Computed values

Task: estimate the r2SCAN result for the (0001) surface of NiSn3 (P63/m) (7.9 Å film).
Answer: mean distance to the closest neighbouring atom 2.625 angstrom, distance between the top and bottom atomic planes of the slab 6.040 angstrom and shortest nearest-neighbor distance 2.555 angstrom